PbBi2Po4 in R-3m, atomically thin sheet, 1 layer by rVV10 → cleavage energy 0.54 J/m²
Co4NiAl5 in P4/mmm by MEAM (force field) → elastic constant C44 132.9 GPa, Poisson's ratio (Hill average) 0.245, longitudinal speed of sound in a polycrystal 6.949 km/s, transverse speed of sound in a polycrystal 4.038 km/s, elastic Debye temperature 586.6 K
HfNi2Si2 in I4/mmm, silicon-site palladium, 25% Pd by HSE06 → density of states within about 0.4 eV of the Fermi level 0.517 states/eV per atom
InAlAsSb in Pmn21, (100) face, 10.8 Å film by SG4 → electron affinity 3.76 eV
Mn2ZnGa in Fm-3m by r2SCAN → formation energy -0.16 eV per atom
InAl4AsP4 in Imm2 by HSE06 → formation energy -0.63 eV per atom
CsRb4I5 in Immm, iodine-site selenium (site 1 of 3), 1 in 15 by r2SCAN+D3(BJ)-ATM → net spin moment of the cell 1 μB, largest spin moment on one atom 0.863 μB
chalcopyrite ZnSnP2, tin-site vanadium, 1 in 8 by PBEsol → net spin moment of the cell 1 μB, largest spin moment on one atom 1.035 μB
ZrPd4Zn5 in P4/mmm by MACE-MPA-0 (machine-learned potential) (remark: doubtful: the cell is unstable against strain in DFT) → elastic constant C44 68.64 GPa, Poisson's ratio (Hill average) 0.371
Ag7Cu in I4/mmm by HSE12 → density of states within about 0.4 eV of the Fermi level 0.228 states/eV per atom
FeAl6Ge2 in P-62m, (10-10) face, 5.8 Å film by r2SCAN → density of states within about 0.2 eV of the Fermi level 0.315 states/eV per atom
YTiSi2O7 in C2, oxygen-site hydrogen (site 2 of 4), 14.3% H by optB86b-vdW+U → net spin moment of the cell 2 μB, largest spin moment on one atom 1.620 μB
Gd2CuO4 in I4/mmm, (100) surface, 7.7 Å film by PBEsol → magnetic moment 2.02 μB per atom
CdZn4Se4Te in Imm2 by PBEsol → electron effective mass 0.08 electron masses
Mg3V2O8 in Cmce, magnesium-site titanium (site 2 of 2), 1 in 6 by PBEsol → substitution energy 0.32 eV
PuCu2Si2 in I4/mmm by PBEsol (remark: not the ground state) → density of states within about 0.2 eV of the Fermi level 1.629 states/eV per atom, spin polarisation near the Fermi level 83.50 %, largest spin moment on one atom 4.749 μB